First-principles data

Crystal & Space group & System & Theory & Remark & Result \\
\hline
Ba$_{2}$TiSnO$_{6}$ & P4/mmm & - & DFT (PBE) & without LO-TO splitting & highest Γ-point phonon frequency 693 cm⁻¹ \\
WMoIrAg & Pmm2 & - & SevenNet-0 (machine-learned potential) & doubtful: it relaxed to a cell whose proportions differ from the given one's by over 8% & B$_{0}$ 287 GPa \\
InAl2GaPAs3 & Pm & +1% biaxial strain in the (001) plane & DFT (PBE) & - & strain-induced change in total energy 2.008 meV per atom; average in-plane normal stress (+ tensile, − compressive) 1.311 GPa \\
MnRuCo$_{2}$Pb$_{2}$ & P$\bar{3}$m1 & - & DFT (PBE) & - & lattice parameter a 4.410 Å; c 5.677 Å; D$_{calc}$ 11.95 g/cm^3; mean distance to the closest neighbouring atom 2.676 Å; d$_{min}$(Pb–first shell) 2.634 Å; maximum first-shell Pb–neighbour separation r$_{max}$ 3.049 Å \\